DFT results

* gaseous Si(CH2SiMe3)F3, name: trifluoro(trimethylsilylmethyl)silane: ωB97M-V//ωB97X-D3(BJ) (remark: the ion is at best metastable; a dipole-bound anion wouldn't show in this basis) adiabatic electron affinity EA_ad -0.86 eV
* gaseous AlCl3(NHMe2), name: trichloro(dimethylamine)aluminium: PBE0-D3(BJ)//ωB97X-D3(BJ) (remark: not checked against measurements; the ion is at best metastable; a dipole-bound anion wouldn't show in this basis) adiabatic electron affinity EA_ad -0.21 eV
* gaseous TaF4(OH2), name: aquatetrafluorotantalum: ωB97M-V//ωB97X-D3(BJ) (remark: not checked against measurements) AEA to a weakly bound anionic complex of fragments 1.71 eV
* gaseous Ta(NtBu)(NEtMe)3, name: (tert-butylimido)tris(ethylmethylamido)tantalum (TBTEMT): r2SCAN-D4//ωB97X-D3(BJ) (remark: not checked against measurements; the ion is at best metastable) adiabatic electron affinity EA_ad -0.35 eV, negative-ion vertical detachment energy 0.54 eV
* gaseous SiHEt2, name: diethylhydridosilicon: ωB97M-V//ωB97X-D3(BJ) adiabatic electron affinity EA_ad 1.11 eV
* gaseous W(C2H4)(CO)5, name: pentacarbonyl(ethylene)tungsten: ωB97M-V//ωB97X-D3(BJ) (remark: not checked against measurements; the ion is at best metastable) adiabatic electron affinity EA_ad 0.29 eV, negative-ion vertical detachment energy 0.89 eV
* gaseous Al(CH2tBu)Cl2, name: dichloro(neopentyl)aluminium: r2SCAN-D4//ωB97X-D3(BJ) (remark: not checked against measurements) adiabatic electron affinity EA_ad 0.99 eV, negative-ion vertical detachment energy 2.03 eV
* gaseous MnS, name: manganese monosulfide: r2SCAN-D4//ωB97X-D3(BJ) (remark: not checked against measurements; a ground state's spin is unsure) adiabatic electron affinity EA_ad 1.71 eV, negative-ion vertical detachment energy 1.83 eV
* gaseous SiHFI2, name: fluorodiiodosilane: ωB97M-V//ωB97X-D3(BJ) (remark: not checked against measurements) adiabatic electron affinity EA_ad 1.14 eV, negative-ion vertical detachment energy 2.59 eV
* gaseous FeBr2(CO), name: dibromo(carbonyl)iron: B2GP-PLYP-D3(BJ)//ωB97X-D3(BJ) (remark: not checked against measurements; spin-contaminated) adiabatic electron affinity EA_ad 2.73 eV, negative-ion vertical detachment energy 3.36 eV
* gaseous AlMe2(OEt), name: ethoxodimethylaluminium: PBE0-D3(BJ)//ωB97X-D3(BJ) (remark: not checked against measurements; the ion is at best metastable) adiabatic electron affinity EA_ad 0.01 eV, negative-ion vertical detachment energy 0.79 eV
* gaseous OH, name: hydroxyl radical: PBE0-D3(BJ)//ωB97X-D3(BJ) (remark: this method's mean absolute error is over its lab check's limit) adiabatic electron affinity EA_ad 1.58 eV
* gaseous CHCl=CHCl, name: (Z)-1,2-dichloroethylene: ωB97M-V//ωB97X-D3(BJ) (remark: not checked against measurements) adiabatic electron affinity (anion strongly elongated) 0.04 eV, VDE (anion optimizes to a highly stretched structure) 2.68 eV
* gaseous B(iPr)Cl2, name: dichloro(isopropyl)borane: r2SCAN-D4//ωB97X-D3(BJ) (remark: not checked against measurements) adiabatic electron affinity EA_ad 0.31 eV, negative-ion vertical detachment energy 1.33 eV
* gaseous CH3C(CH2)(CH3)NH2: ωB97M-V//ωB97X-D3(BJ) (remark: not checked against measurements) adiabatic electron affinity EA_ad 0.27 eV
* gaseous BH(OH2), name: aquahydridoboron: r2SCAN-D4//ωB97X-D3(BJ) (remark: not checked against measurements; a structure keeps a stray imaginary mode; the neutral has a lower form; more diffuse functions might bind the anion more) AEA to a weakly bound anionic complex of fragments 3.96 eV